Simulation summary

Crystal & Case & Method & Remark & D at the film center [μC/cm²] \\
\hline
short-circuited Ir(001)/KNbO₃(001)/Ir(001) capacitor with a tetragonal P4mm film & film: 16 cation layers, terminations: NbO₂ (bottom) and KO (top), electrodes: fcc Ir strained to the film, model: abrupt single-domain, polarization: up, spontaneously reversed from down & r2SCAN+rVV10 & not checked against measurements; sensitive to the k-mesh; a band edge is near the Fermi level in r2SCAN+rVV10, so carriers may spill into the film & 34.7 \\
a shorted capacitor of polar (Pca21) Hf0.5Zr0.5O2 (001) between O-ended RuO2(100) electrodes & 8 cation planes thick, ordered alloy, rutile RuO2 strained to fit the film, abrupt single-domain model, polarization counted from cubic fluorite, with 1/2 O added and 1/2 H added for each outermost cation at its top interface, polarized toward the top interface & r2SCAN+rVV10 & not checked against measurements; sensitive to spin & 57.8 \\